First-principles data

Within r2SCAN, a (001) slab of K2Zr2SnO7 in Pnma is found to have a specific surface energy of 0.68 J m⁻². A (210) slab of ZnBeSnGeN4 in Pc was studied in r2SCAN (remark: may be polar), where its specific surface energy equals 1.80 J m⁻². A (0001) slab of Bi2Se2S in R-3m was studied in r2SCAN+rVV10, where its specific surface energy equals 0.15 J m⁻². The (100) surface of MgSO4 in I-4 was studied in r2SCAN, where its specific surface energy equals 0.46 J m⁻². Within r2SCAN, a (100) slab of Li3Ag9Te2 in P2_1/m is found to have a specific surface energy of 0.64 J m⁻². A (01-12) slab of Li2Mo3Se4 in R-3 was studied in r2SCAN (remark: may be polar), where its specific surface energy equals 0.58 J m⁻². A (20-21) slab of ScWCN in P6_3mc was studied in r2SCAN, where its specific surface energy equals 2.78 J m⁻². A (40-1) slab of Ag2GaO3 in C2/m was studied in r2SCAN, where its specific surface energy equals 0.77 J m⁻². A (112) slab of VRe4B3 in I4/mcm was studied in r2SCAN, where its specific surface energy equals 2.74 J m⁻². Within r2SCAN+rVV10, a (110) slab of MgIn2SnN4 in I-4 (remark: may be polar) is found to have a specific surface energy of 1.94 J m⁻². A (001) slab of ZnZrSn5O13 in C2/m was studied in r2SCAN, where its specific surface energy equals 1.23 J m⁻². Within r2SCAN, the (120) surface of Pd5Tl3 in Pbcm is found to have a specific surface energy of 0.92 J m⁻². The (010) surface of CdUO4 in P21/c was studied in r2SCAN, where its specific surface energy equals 0.92 J m⁻². Within r2SCAN, a (12-30) slab of ReOs3Ir3 in P6_3/m is found to have a specific surface energy of 3.35 J m⁻². Within optB86b-vdW, a (10-1) slab of BiGe3Te4 in Pm is found to have a specific surface energy of 0.35 J m⁻². Within r2SCAN, the (10-11) surface of BeSe in R3m is found to have a specific surface energy of 0.65 J m⁻². A (211) slab of ordered Mg0.5Zn0.5SnAs2 in I-4 was studied in r2SCAN+rVV10, where its specific surface energy equals 0.81 J m⁻². A (10-10) slab of Cd3TeSeS in P3m1 was studied in r2SCAN+rVV10, where its specific surface energy equals 0.55 J m⁻². Within PBEsol, a (10-11) slab of Pr3Si2 in R-3 is found to have a specific surface energy of 0.94 J m⁻². Within r2SCAN+rVV10, a (001) slab of Ba2C3 in C2/m is found to have a specific surface energy of 0.64 J m⁻². Within r2SCAN, a (111) slab of GeAs2O5 in Pbcn is found to have a specific surface energy of 0.13 J m⁻². A (111) slab of Ba2Al8S13 in Pm was studied in r2SCAN, where its specific surface energy equals 0.53 J m⁻². Within r2SCAN+U, a (100) slab of Hg4Ti6Ta4O25 in P2 is found to have a specific surface energy of 0.90 J m⁻². Within r2SCAN, the (100) surface of BaGeAs2O6 in Pa-3 (remark: perhaps lowered by a distortion) is found to have a specific surface energy of 0.47 J m⁻². Within r2SCAN, a (120) slab of AgCuZnSiS4 in P2_1/c is found to have a specific surface energy of 0.29 J m⁻². A (101) slab of Ag2Cd7S8 in I-4m2 was studied in r2SCAN+rVV10, where its specific surface energy equals 0.60 J m⁻². A (102) slab of Cu4S3 in P2_12_12 was studied in r2SCAN, where its specific surface energy equals 0.51 J m⁻². Within r2SCAN, a (0001) slab of Ag4Cd2Al3 in P6_3/mmc is found to have a specific surface energy of 0.48 J m⁻². Within r2SCAN+rVV10, the (101) surface of GdSc22CrTe12S24 in Pmm2 is found to have a specific surface energy of 0.63 J m⁻². Within r2SCAN, the (110) surface of orthorhombic BeSiN2 in Pna21 (remark: may be polar) is found to have a specific surface energy of 2.71 J m⁻². The (211) surface of RuAs in Pm-3m was studied in r2SCAN, where its specific surface energy equals 0.01 J m⁻². A (20-1) slab of Ag3SbS4 in C2 was studied in r2SCAN+rVV10 (remark: perhaps lowered by a distortion), where its specific surface energy equals 0.42 J m⁻².